Calculated properties

formula; symmetry; system; functional; remark; result
Hg2P2Se6; C2/c; Sb on Se's site, site 8f at 0.13 0.2 0.61; r²SCAN+rVV10 with HSE06 band edges; further charges may be stable; "(3+/+) CTL above the VBM 0.46 eV; (3+/+) CTL below the CBM 1.43 eV; (+/-) CTL above the VBM 0.85 eV; (+/-) CTL below the CBM 1.05 eV"
TiTaSe4; P2/m; -; r²SCAN+rVV10; -; N(EF) with SOC 0.39 per eV per atom
SmPdSb(10-10) surface; P6_3/mmc; outermost layer a half layer of Sm, subsurface PdSb; r2SCAN; -; tensile surface stress τ averaged over in-plane directions -1.0 N/m
Ca10Bi4O3(101) surface; I4/mmm; outermost layer a half layer of CaO, subsurface Ca; r²SCAN+rVV10; -; work function 2.67 eV
Ca5SnTe6(101) surface; C2/m; outermost layer Ca3SnTe4 (out of Ca5SnTe6), subsurface Ca5SnTe6, from the bulk band edges; HSE06; -; ionization potential 4.94 eV
Ba2ZnSb2; Ibam; (110) surface, ending in Ba over Sb, from the bulk band edges; r²SCAN+rVV10; -; electron affinity (EA) 2.06 eV
m-HfO2; -; F_{O}–S_{O} pair; HSE06; "F_O–S_O(+5) may not be converged; a level of F_O–S_O may be missing"; "metastable (6+/5+) CTL above the VBM 0.23 eV; metastable (6+/5+) CTL below the CBM 5.45 eV; metastable (5+/4+) CTL above the VBM 1.91 eV; metastable (5+/4+) CTL below the CBM 3.77 eV"
clinopyroxene CaZnGe2O6; C2/c; Li_{Zn}; HSE06; further charges may be stable; "(0/-) CTL above the VBM 0.69 eV; (0/-) CTL below the CBM 3.82 eV"
SrSn2Cl6·5H2O; C2/c; Sb_{Sn}; r²SCAN+rVV10 with HSE06 band edges; -; "zero-phonon line energy E_ZPL for capture of a hole by the defect with charge -1 2.49 eV; relaxation energy E_rel (hole capture, initial charge -1) 1.36 eV; average phonon energy for hole capture in charge state -1 31 meV; classical activation energy for non-radiative capture of a hole by the defect with charge -1 0.24 eV; peak emission energy Eem for hole capture at charge -1 (if radiative) 1.14 eV; free-to-bound emission linewidth at 300 K (hole capture in charge state -1) 0.66 eV"
La5Ni2Al3; Cmcm; V_{Al} (q = 0), Wyckoff position 4c at (0, 0.62, 0.25), Al-rich limit; r2SCAN; -; "formation energy of the unrelaxed defect 2.31 eV; change in net magnetic moment 0.0 μ_B"
Mo0.238Pt0.762S2; P-3m1; configurationally random alloy; r²SCAN+rVV10; -; "mean Pt–S NN distance 2.39 Å; mean Mo–S NN distance 2.46 Å"
CsOH; Pnma; V_{O}; DD-RSH-CAM; further charges may be stable; "(2+/0) CTL above the VBM 4.69 eV; (2+/0) CTL below the CBM 3.08 eV"